Mg2Zn3Sn6 (space group Cmcm), (021) surface / r2SCAN / surface formation energy 0.42 J m-2